{"formula": "hexagonal holmium(III) oxide", "xc": "r2SCAN", "rigidity modulus [GPa]": 55.2, "Young modulus [GPa]": 149, "Poisson ratio (ν)": 0.35, "density [g/cm^3]": 9.51, "bulk modulus [GPa]": 156, "universal elastic anisotropy (AU)": 5.3, "expt.": "Ho2O3 (Ia-3): shear modulus = 66.9 GPa (ceramic, 298 K, extrapolated to zero porosity), Young's modulus = 172 GPa (ceramic, 298 K, extrapolated to zero porosity), Poisson's ratio = 0.29 (293 K), bulk modulus = 134 GPa (293 K); Ho2O3 (cubic, Ia-3): density = 8.41 g/cm³ (theoretical density)"}
{"formula": "NpFe₂Ge₂", "sg": "#12", "xc": "r2SCAN", "rigidity modulus [GPa]": 55.2, "Young modulus [GPa]": 140, "Poisson ratio (ν)": 0.27, "density [g/cm^3]": 9.52, "bulk modulus [GPa]": 101, "universal elastic anisotropy (AU)": 0.60}
{"formula": "RbK₂TbV₂O₈", "sg": "#164", "xc": "r2SCAN", "rigidity modulus [GPa]": 29.6, "Young modulus [GPa]": 74.3, "Poisson ratio (ν)": 0.26, "density [g/cm^3]": 3.91, "bulk modulus [GPa]": 49.4, "universal elastic anisotropy (AU)": 0.88}
{"formula": "Sc₂Ir₃Al", "sg": "#65", "xc": "r2SCAN", "rigidity modulus [GPa]": 101, "Young modulus [GPa]": 260, "Poisson ratio (ν)": 0.28, "density [g/cm^3]": 12.4, "bulk modulus [GPa]": 200, "universal elastic anisotropy (AU)": 0.05}
{"formula": "Al6(BO3)5F3", "sg": "P63/m", "xc": "r2SCAN", "rigidity modulus [GPa]": 105, "Young modulus [GPa]": 260, "Poisson ratio (ν)": 0.23, "density [g/cm^3]": 3.29, "bulk modulus [GPa]": 164, "universal elastic anisotropy (AU)": 0.18, "expt.": "density = 3.28 g/cm³ (jeremejevite, single crystal)"}
{"formula": "YCuAuIn", "sg": "F-43m", "xc": "r2SCAN", "rigidity modulus [GPa]": 28.1, "Young modulus [GPa]": 76.9, "Poisson ratio (ν)": 0.37, "density [g/cm^3]": 9.84, "bulk modulus [GPa]": 98.9, "universal elastic anisotropy (AU)": 0.49}
{"formula": "Sc₂ZrAlN", "sg": "#123", "xc": "r2SCAN", "rigidity modulus [GPa]": 91.9, "Young modulus [GPa]": 223, "Poisson ratio (ν)": 0.21, "density [g/cm^3]": 4.29, "bulk modulus [GPa]": 128, "universal elastic anisotropy (AU)": 0.02}
{"formula": "ordered ZrGa₁.₅Al₁.₅", "sg": "#47", "xc": "r2SCAN", "rigidity modulus [GPa]": 50.8, "Young modulus [GPa]": 131, "Poisson ratio (ν)": 0.29, "density [g/cm^3]": 5.78, "bulk modulus [GPa]": 106, "universal elastic anisotropy (AU)": 0.18}
{"formula": "CrRuIrGa", "sg": "#216", "xc": "r2SCAN", "rigidity modulus [GPa]": 146, "Young modulus [GPa]": 366, "Poisson ratio (ν)": 0.26, "density [g/cm^3]": 12.8, "bulk modulus [GPa]": 252, "universal elastic anisotropy (AU)": 0.16}
{"formula": "ScZn2In", "sg": "P4/mmm", "xc": "r2SCAN", "rigidity modulus [GPa]": 47.0, "Young modulus [GPa]": 118, "Poisson ratio (ν)": 0.25, "density [g/cm^3]": 6.60, "bulk modulus [GPa]": 79.5, "universal elastic anisotropy (AU)": 0.44}
{"formula": "C₆H₄N₃Cl", "sg": "#2", "xc": "r2SCAN+rVV10", "rigidity modulus [GPa]": 9.1, "Young modulus [GPa]": 22.9, "Poisson ratio (ν)": 0.26, "density [g/cm^3]": 1.78, "bulk modulus [GPa]": 14.7, "universal elastic anisotropy (AU)": 3.0}
{"formula": "Y₂ZrIr₃", "sg": "#194", "xc": "r2SCAN", "rigidity modulus [GPa]": 46.8, "Young modulus [GPa]": 128, "Poisson ratio (ν)": 0.37, "density [g/cm^3]": 12, "bulk modulus [GPa]": 161, "universal elastic anisotropy (AU)": 3.0}
{"formula": "Zr₅CdPb₃", "sg": "#193", "xc": "r2SCAN", "rigidity modulus [GPa]": 57.1, "Young modulus [GPa]": 145, "Poisson ratio (ν)": 0.27, "density [g/cm^3]": 9.66, "bulk modulus [GPa]": 105, "universal elastic anisotropy (AU)": 0.14}
{"formula": "C8H12O8Si", "sg": "P-421c", "xc": "r2SCAN+rVV10", "rigidity modulus [GPa]": 5.8, "Young modulus [GPa]": 15.1, "Poisson ratio (ν)": 0.30, "density [g/cm^3]": 1.60, "bulk modulus [GPa]": 12.3, "universal elastic anisotropy (AU)": 2.9}
{"formula": "BaRhP", "sg": "#198", "xc": "r2SCAN", "rigidity modulus [GPa]": 30.7, "Young modulus [GPa]": 82.6, "Poisson ratio (ν)": 0.34, "density [g/cm^3]": 6.56, "bulk modulus [GPa]": 88.2, "universal elastic anisotropy (AU)": 0.31}
{"formula": "ordered Sr₀.₅Ca₀.₅Ga", "sg": "#38", "xc": "r2SCAN", "rigidity modulus [GPa]": 21.3, "Young modulus [GPa]": 53.3, "Poisson ratio (ν)": 0.25, "density [g/cm^3]": 3.83, "bulk modulus [GPa]": 34.5, "universal elastic anisotropy (AU)": 1.1}